Calculated properties

r²SCAN ΔSCF on HSE06 geometries run on 4H-SiC(11-20) with an overlayer of SiO2, Si atom (bonded to 3 O at 1.61 to 1.63 Å and 1 Si at 2.35 Å; 1.3 Å from the defect's centre; 4.8 Å into the amorphous SiO2 from the interface) at an O vacancy (charge 0; 4.4 Å into the amorphous SiO2 from the interface) in a stack (remark: atoms' shifts narrowly missed their lab check; one small model of the interface; the frozen core made Si's shifts 12% too large in test molecules; includes this model's interface dipole) finished: E_B(Si 2p) − ⟨E_B⟩(Si 2p inside defect-free 4H-SiC) = 1.95 eV
HSE06 ΔSCF run on Si4O5N2 on Si(001), Si atom (bonded to 1 F at 1.62 Å and 3 Si at 2.34 to 2.46 Å; bonded to the added F; 1.2 Å into the Si from the interface) at an O vacancy with added 2 F (charge 0; 1.5 Å into the amorphous Si4O5N2 from the interface) in a stack (remark: atoms' shifts narrowly missed their lab check; one small model of the interface; the frozen core made Si's shifts 12% too large in test molecules) finished: change in the same atom's Si 2p binding energy on introducing the defect = 0.16 eV
PBEsol ΔSCF on HSE06 geometries run on monoclinic HfO2(001) film on an amorphous SiO2 substrate, Si atom (bonded to 3 O at 1.61 to 1.67 Å and 1 Si at 2.38 Å; 1.4 Å from the defect's centre; 0.9 Å into the amorphous SiO2 from the interface) at an O vacancy (charge 0; 1.9 Å into the amorphous SiO2 from the interface) in a stack (remark: atoms' shifts narrowly missed their lab check; one small model of the interface; the frozen core made Si's shifts 12% too large in test molecules) finished: change in the same atom's Si 2p binding energy on introducing the defect = -0.50 eV, Si 2p ΔBE, initial-state part (with defect minus without, same atom) = -0.11 eV, Si 2p chemical shift due to final-state effects, relative to the same atom in the defect-free system = -0.39 eV
r²SCAN ΔSCF on HSE06 geometries run on Si(111)–SiO2 interface, Si atom (bonded to 4 Si at 2.31 to 2.35 Å; 4.0 Å from the defect's centre; 4.2 Å into the Si from the interface) at a Si vacancy (charge 0; 0.9 Å into the Si from the interface) in a stack (remark: atoms' shifts narrowly missed their lab check; one small model of the interface; the frozen core made Si's shifts 12% too large in test molecules) finished: Si 2p core-level shift relative to the mean binding energy inside defect-free Si = -0.19 eV
HSE06 ΔSCF run on SiO2 on Si3N4, Si atom (bonded to 3 O at 1.62 to 1.68 Å and 1 Si at 2.48 Å; 1.3 Å from the defect's centre; 3.9 Å into the amorphous SiO2 from the interface) at an O vacancy (charge 0; 5.1 Å into the amorphous SiO2 from the interface) in a stack (remark: atoms' shifts narrowly missed their lab check; one small model of the interface; the frozen core made Si's shifts 12% too large in test molecules) finished: change in the same atom's Si 2p binding energy on introducing the defect = -0.59 eV